PBEsol on HSE06 geometries run on diamond cubic silicon, B_Si–N_Si, charge -1, spin 1/2, about C3v symmetry, nucleus: Si with 1 B at 2.01 Å and 3 Si at 2.36 to 2.38 Å, 2.01 Å from the atom with the most spin, mean of 3 alike (remark: sensitive to the k-mesh; the isotropic part lacks core polarization) finished: isotropic part of the ²⁹Si hyperfine tensor = 13.4 MHz, b(²⁹Si) (A∥ = a + 2b) = 0.19 MHz
HSE06 run on 4H-SiC (P63mc), Mg on Si's site, 4H polytype, charge -1, spin 1/2, on the quasi-cubic site of Si, about Cs symmetry, nucleus: Si with 4 C at 1.86 to 1.89 Å, 1.86 Å from the atom with the most spin (remark: the isotropic part lacks core polarization) finished: isotropic part of the ²⁹Si hyperfine tensor = 26.6 MHz, b(²⁹Si) (A∥ = a + 2b) = 0.42 MHz
PBEsol on HSE06 geometries run on beta-silicon nitride, Si_i, charge -1, spin 1/2, about Cs symmetry, nucleus: Si with 4 N at 1.72 to 1.80 Å, 2.84 Å from the atom with the most spin, mean of 2 alike (remark: the isotropic part lacks core polarization) finished: isotropic part of the ²⁹Si hyperfine tensor = -8.60 MHz, b(²⁹Si) (A∥ = a + 2b) = -0.63 MHz
r2SCAN on HSE06 geometries run on zinc-blende SiGe (F-43m), vacancy of Ge next to a vacancy of Si, an ordered alloy, charge -2, spin 1, about Cs symmetry, nucleus: Si with 3 Ge at 2.47 to 2.62 Å and 2 Si at 2.77 to 2.79 Å, 4.33 Å from the atom with the most spin (remark: rough, as it's sensitive to the k-mesh; the isotropic part lacks core polarization) finished: isotropic part of the ²⁹Si hyperfine tensor = -54.2 MHz, b(²⁹Si) (A∥ = a + 2b) = -0.59 MHz
DD-PBE0 on HSE06 geometries run on sinoite (disilicon dinitride oxide), F_O–v_N, charge -1, spin 1/2, about C1 symmetry, nucleus: Si with 1 O at 1.63 Å and 3 N at 1.72 to 1.73 Å, 2.99 Å from the atom with the most spin (remark: the isotropic part lacks core polarization) finished: isotropic part of the ²⁹Si hyperfine tensor = -32.5 MHz, b(²⁹Si) (A∥ = a + 2b) = -1.99 MHz
PBEsol on HSE06 geometries run on low quartz (silicon dioxide), C_Si–N_O, charge 0, spin 1/2, about C1 symmetry, nucleus: Si with 3 O at 1.61 to 1.62 Å and 1 N at 1.74 Å, 1.74 Å from the atom with the most spin (remark: the isotropic part lacks core polarization) finished: isotropic part of the ²⁹Si hyperfine tensor = 34.6 MHz, b(²⁹Si) (A∥ = a + 2b) = -0.95 MHz
PBEsol on HSE06 geometries run on tetragonal hafnium orthosilicate (I41/amd, tetragonal), v_O, charge -1, spin 1/2, about Cs symmetry, nucleus: Si with 3 O at 1.69 Å, 2.91 Å from the atom with the most spin (remark: this charge is never the stable one; the isotropic part lacks core polarization) finished: isotropic part of the ²⁹Si hyperfine tensor = -40.2 MHz, b(²⁹Si) (A∥ = a + 2b) = -6.68 MHz